Within r2SCAN, a freestanding 0.68 nm thick membrane with (112) surface orientation, made of tetragonal NbAs (niobium arsenide) in I41md (asymmetric slab of 6 atomic layers, ordered O adlayer (3.2 atoms/nm²) on the Nb-terminated top surface) (remark: this method missed its lab check on elements' work functions; magnetic here, unlike the bulk, perhaps spuriously) is found to have a WF (avg. of top and bottom faces) of 4.63 eV. the gas-phase ion-pair formation e⁻ + Ta(SiH3)Cl4 → TaCl4⁺ + SiH3⁻ + e⁻ was studied in CCSD(T)//ωB97X-D3(BJ) (remark: not checked against measurements), where its thermochemical reaction threshold ΔE(0 K) equals 7.68 eV. Cu on Ga's site in α-Ga2O3 in R-3c (neutral, 2 unpaired electrons, 1e20 defects/cm³, averaged over directions) was studied in HSE06 (partly with r2SCAN force constants) + T-matrix and Boltzmann transport (remark: the same calculation in r2SCAN missed its lab check; leaves out scattering by the defect's spin or reorientation), where its kL (T = 300 K, boundary scattering length 20 nm) equals 5.62 W/m·K, its kL (T = 300 K, boundary scattering length 100 nm) equals 8.55 W/m·K and its kL (T = 300 K, boundary scattering length 1000 nm) equals 12.4 W/m·K. Within HSE06 at r2SCAN's lattice, F on As's site in zinc-blende GaAs in F-43m (charge +2, C2v symmetry) is found to have an average distance between the defect F and its 2 neighbouring Ga atoms in a supercell of 64 lattice sites sampled at a single k-point of 2.064 Å. the gas-phase insertion Pt(MeCp)(CH3)3 + SiF2 → Pt(SiF2CH3)(MeCp)(CH3)2 was studied in ωB97X-D3(BJ), where its q(Pt) (Hirshfeld, product) equals 0.40 e and its q(Si) (Hirshfeld, product) equals 0.36 e. Within r2SCAN-D4//ωB97X-D3(BJ), the electron-induced cleavage of a free Mn(NH2)(CO)3 molecule into neutral Mn(CO)3, the NH2⁺ fragment ion and 2 outgoing electrons (remark: not checked against measurements; the double hybrid and the other functionals disagree) is found to have a thermochemical reaction threshold ΔE(0 K) of 14.52 eV. Within RPBE//r2SCAN+rVV10, the reaction Ge-H* + AlMe3 → Ge-Me* + AlHMe2 (ligand's swap with surface hydrogen) on H-terminated Ge(100)-(2×1) with one H per dimer atom (slab model with a 1.28 nm² lateral cell) (remark: not checked against measurements) is found to have an E_ads of the unreacted molecule (negative = bound) of 0.29 eV, a reaction energy from separated reactants to separated products of 0.23 eV, a reaction energy from separated reactants to adsorbed products, before desorption of 0.54 eV and a desorption energy of the gas-phase product of -0.31 eV. Within rev-vdW-DF2, atomic H adsorbed on Si-terminated MnP-type RhSi(011) (axes b < a < c) precovered with 12.6 Si per nm² (1.58 nm² cell) (remark: the search may have missed a lower arrangement of the layer) is found to have a shortest adsorbate-to-substrate H–Si bond distance of 1.51 Å. Within HSE06, Fe_{Mg} in B1 magnesium oxide (total magnetization (μB): 4 for q = 0, 3 for q = -1) (remark: such barriers missed their lab check, and real ones can be far lower) is found to have a classical electron-capture energy barrier from the crossing of the configuration-coordinate curves, initial charge 0 of 0.10 eV and a ΔEb for e⁻ capture (Marcus), initial charge state 0 of 0.10 eV. thermal ALD of Cu on Cu(111) from Cu(hfac)(cod), then NH3, then H2 (doses: 10 Pa for 2 s then 100 Pa for 10 s then 100 Pa for 10 s, with 5 s purges, cod: 1,5-cyclooctadiene, hfac: hexafluoroacetylacetonate) was studied in a mean-field microkinetic model on r2SCAN+rVV10//rev-vdW-DF2 (worse than guessing on published processes) (remark: this model missed its lab check; the precursor already loosens a ligand as it lands; the model has no sink for the precursor's carbon, so any that stays limits growth; near this end, growth that counts as self-limited may still rise with the dose), where its T_min of the ALD window (scan range 50–400 °C) equals 350 °C. Within r2SCAN ΔSCF on r2SCAN+rVV10 geometries, a surface Ta atom (bonded to H and 10 Ta; level with the adsorbate-free surface's top heavy atom; one of 2 alike) beside the adsorbed product of the step Et* → CH2=CH2* + H* (earlier: Et is adsorbed alone) on clean Ta(110) surface (0.81 nm⁻² coverage) (remark: the product may have lower forms) is found to have a binding energy of the Ta 4f7/2 photoemission line (zero at the Fermi level, calibrated using one measured line) of 21.90 eV, a ΔBE(Ta 4f7/2) vs. the substrate peak of 0.33 eV, an initial-state component of the Ta 4f7/2 binding energy shift with respect to the substrate line of 0.41 eV and a final-state (screening) contribution to the Ta 4f7/2 binding energy shift from the substrate line of -0.08 eV. Within rev-vdW-DF2 on r2SCAN+rVV10 geometries, the reaction Mg-O + HF → Mg-F + H-O of one molecule with one Mg-O bond in CaMgSi2O6 in non-crystalline form (single typical site, bond length 2.14 Å, first shell of target Mg: 4 O, of leaving O: 1 Si and 3 Mg, angles to the bond at O: 88°, 116°, 133°) (remark: the same calculation in r2SCAN+rVV10 missed its lab check on reaction energies; a learned potential made the glass; other bonds change too; the search is unsure in glasses with a metal; the molecule falls apart with no barrier) is found to have a reaction energy relative to the gas-phase molecule and the pristine glass (negative = exothermic) of -0.58 eV. The C_{Si}–F_{O} pair in alpha-quartz silica (total magnetic moment 0 μB for q = +1 and 1 μB for q = 0, metastable configuration at q = 0) was studied in HISS, where its configuration-coordinate difference ΔQ between the q = +1 and q = 0 equilibrium geometries equals 2.63 amu^½ Å and its maximum ionic displacement between the +1 and 0 charge states equals 0.19 Å. oxygen-deficient m-Hf0.75Zr0.25O2, S.G. P21/c, 6.25% of the oxygen sublattice vacant without charge compensation (zero stress, one Hf24Zr8O60 special quasirandom structure (SQS)) was studied in PBEsol (remark: not checked against measurements), where its energy relative to the polar orthorhombic Pca2_1 phase equals -40.7 meV per formula unit. Lanthanum diffusing by the vacancy mechanism in cubic RuTi in Pm-3m (substituting for Ti, as a complex with a vacant Ti site) was studied in r2SCAN (remark: not checked against measurements; an upper bound; activation energies built on it missed their lab check), where its migration barrier in all three dimensions equals 2.91 eV and its energy of the highest solute–vacancy exchange transition state above the lowest-energy solute–vacancy pair equals 0.73 eV. Within PBE0-D3(BJ)/SMD//B3LYP-D4, the H2O2-induced oxidation in water of the Ga–P linkage in a Ga(OH)2(H2O)–PH2 cluster representing GaP (2 additional explicit water molecules, 1 M etchant, stepwise oxidation) (remark: this method missed its lab check; the change with temperature is unreliable; the metal has fewer neighbors than in many solids, so may react far more easily than its film; the metal may hold too few waters; ωB97M-V's barriers on metals are below measured ones) is found to have a log10 of the pseudo-first-order Eyring rate constant per bond in s⁻¹ at 80 °C and 1 mol/L etchant of 0.8. Within r2SCAN molecular dynamics, one impact of a neutral 50 eV Ar atom on F-terminated Si(100)-(2×1) (one F per dimer atom) (straight down the normal, aimed 1.28 Å off the F atom sitting 1.5 Å above the top and 1.26 Å off the Si atom at the top, slab at 0 K, depth measured downward from the host's highest atom, negative above) (remark: one trajectory, not a mean) is found to have a total kinetic energy of the slab atoms after 330 fs of 12.24 eV, a total kinetic energy of the slab atoms after 372 fs of 10.87 eV and a total kinetic energy of the slab atoms after 540 fs of 9.32 eV. Within rev-vdW-DF2, zirconium replacing one molybdenum atom 1.7 Å beneath the silicon-terminated (10-11) face of hexagonal MoSi2 (remark: this method missed its lab check on pure metals) is found to have a substitutional formation energy E_form (Zr supplied by solid zirconium, Mo removed to solid molybdenum) of -0.64 eV and an energy change on moving the impurity to this site from an equivalent site 4.6 Å below the surface of -0.74 eV. Na_{Al} in α-aluminum oxide in R-3c (charge +1, spin 3/2, about C3 symmetry, nucleus: Al with 6 O at 1.83 to 2.00 Å, 1.86 Å from the atom with the most spin, mean of 3 alike) was studied in PBEsol on HSE06 geometries (remark: the ground state is unsure; the sign means little, as η is near 1), where its aluminum-27 nuclear quadrupole coupling eQV_zz/h equals -2.13 MHz. Within B3LYP-D4/C-PCM with no outer waters, the [Te(C4H3O6)(OH)4]⁻ anion in water (octahedral, singlet, ligand bound by 2 alcohol O, protonated at carboxyl O; ligand, in any protonation state: L-tartrate) is found to have an O-H bond distance (most positive H) of 0.976 Å, a zero-point energy (ZPE) of 355.0 kJ mol⁻¹ and a coordination number of Te of 6. The etch step (*N)2(*NH)Si(OCH3) + HF(g) → (*N)2SiF(OCH3)···*NH2 (HF adding across the Si-N back bond (to *NH)) on β-Si3N4(0001) with 6.0 NH2 and 6.0 NH per nm² (1.50 nm² cell) was studied in HSE06-D3(BJ)//r2SCAN+rVV10 (remark: not checked against measurements), where its adsorption energy ΔE_ads of the unreacted species (more negative = more strongly bound) equals -0.76 eV. an N vacancy with added O near the interface of Al2SiO5 on GaN(0001) (1.5 Å into the GaN from interface 1, the Ga face, (0001), of GaN against Al2SiO5) was studied in r2SCAN (remark: one site in one model; the defect moves or rebonds away from this site; not checked against measurements), where its binding energy of O relative to a free O atom (positive if bound), charge state +1 before and after binding equals 7.59 eV and its binding energy with respect to free atomic oxygen for a Fermi level at the GaN conduction-band edge (positive means favourable) equals 7.59 eV. Fe on Ga's site next to a vacancy of N in wurtzite GaN in P63mc (net spin 4 μB at charge +2 and 5 μB at charge +1) was studied in HISS (remark: from an extrapolated curve; such barriers missed their lab check, and real ones can be far lower), where its classical barrier to hole trapping by the defect in charge state +1, from configuration-coordinate curves equals 0.01 eV. the reaction Ru(CH2CHCHCH2)(PhEt)* → Ru(CH2CHCHCH2)* + PhEt* on Ru(10-11) (PhEt: ethylbenzene) was studied in harmonic transition-state theory on optB88-vdW//rev-vdW-DF2 (remark: the same calculation in rev-vdW-DF2 missed its lab check on barriers), where its log10 of the reverse rate constant in s⁻¹ at 300 °C, per site at unit coverages equals 7.9. Within r2SCAN ΔSCF on r2SCAN+rVV10 geometries, a surface Zr atom (bonded to 6 O, and to N of the adsorbate; 1.1 Å below the adsorbate-free surface's top heavy atom) beside the adsorbed product of the step O-H* + Ta(NtBu)(NEt2)3 → O-Ta(NtBu)(NEt2)2* + HNEt2 on hydroxylated (-111) surface of monoclinic ZrO2 with 4.5 bridging OH groups per nm² (0.75 nm⁻² coverage) (remark: its lab check passed, but had no case like this; the product may have lower forms; less sure for a transition metal in a compound) is found to have a ΔBE(Zr 3d5/2) vs. the substrate peak of 0.00 eV, an initial-state component of the Zr 3d5/2 binding energy shift with respect to the substrate line of 0.10 eV and a final-state (screening) contribution to the Zr 3d5/2 binding energy shift from the substrate line of -0.10 eV. tetragonal BaTiO3 (BTO) in P4mm (tetragonal perovskite structure, shear on the (010) plane in the [101] direction, all other stress components relaxed) was studied in r2SCAN (remark: in r2SCAN the structure is unstable, or nearly so, even before it's strained; the structure may change to another form before the highest stress), where its τ_true at shear strain γ = 1.92% equals 1.50 GPa, its τ_true at shear strain γ = 2.4% equals 2.07 GPa, its τ_true at shear strain γ = 3.5% equals 3.16 GPa, its τ_true at shear strain γ = 7% equals 6.42 GPa, its τ_true at shear strain γ = 10.5% equals 8.85 GPa and its τ_true at shear strain γ = 14% equals 10.1 GPa. interstitial H near the interface of amorphous Y2O3 on amorphous SiO2 (1.3 Å into the amorphous SiO2 from interface 1, bonded to 1 O at charge +1, bonded to 1 Si at charge -1) was studied in HSE06 (remark: one site in one model), where its net spin polarization N↑ − N↓ in charge state 0 equals 1 μ_B, its intrinsic atomic orbital (IAO) partial charge of H in charge state 0 equals 0.01 e and its maximum Hirshfeld spin moment on a single atom (H), charge state 0 equals 0.67 μ_B. Within binary-encounter-Bethe (BEB) theory on G0W0 levels//ωB97X-D3(BJ), gaseous GeMe3(iPr) (name: isopropyltrimethylgermane) (remark: not checked against measurements) is found to have an electron-impact total ionization cross section (TICS) at 10 eV of 0.0640 Å², an electron-impact total ionization cross section (TICS) at 12 eV of 0.793 Å², an electron-impact total ionization cross section (TICS) at 15 eV of 3.07 Å², an electron-impact total ionization cross section (TICS) at 20 eV of 8.53 Å², an electron-impact total ionization cross section (TICS) at 30 eV of 16.1 Å² and an electron-impact total ionization cross section (TICS) at 50 eV of 21.8 Å². The Ga_{Si}–F_{i} pair in 4H-silicon carbide in P63mc (4H polytype, charge -1, spin 1/2, on the hexagonal site of Si, about C1 symmetry, nucleus: Si with 4 C at 1.83 to 1.89 Å, 1.83 Å from the atom with the most spin, mean of 2 alike) was studied in DD-PBE0 on HSE06 geometries (remark: this charge is never the stable one; the isotropic part lacks core polarization), where its isotropic ²⁹Si hyperfine parameter A_iso equals 26.6 MHz and its anisotropic ²⁹Si hyperfine constant b (A∥ = a + 2b) equals -0.95 MHz. An O atom (bonded to 1 In and 3 Zn at 1.96 to 2.14 Å) in a-In-Zn-O (cation ratio In:Zn = 1:1) (defect-free, melt-quenched sample 5) was studied in HSE06 on r2SCAN geometries (remark: such values missed their lab check; a learned potential made the glass), where its ¹⁷O C_Q equals -1.93 MHz. Within HSE06, H_i defect in amorphous In-Ge oxide, cation ratio In:Ge = 5:1 (remark: a learned potential made the glass; not checked against measurements; in r2SCAN it would probably ionise first at some sites) is found to have a standard deviation of the minimum single-jump activation energy across sites (H hopping among metals, charge -1) of 0.30 eV. The Cu_{Zn}–H_{i} pair in B4 zinc oxide (total magnetization (μB): 1 for q = +1, 0 for q = 0) was studied in HSE06 (remark: such energies were too low in their lab check), where its vertical absorption energy for exciting an electron from the defect at charge 0 to the conduction band equals 1.81 eV and its vertical emission energy for radiative capture of a hole by the defect in charge state 0 equals 0.74 eV.